Calculated properties

crystal; symmetry; system; theory; volume [Å³/atom]
Be5 Mg1 S2 Te4; No. 156; +3% [0001] uniaxial strain; r²SCAN; 21.8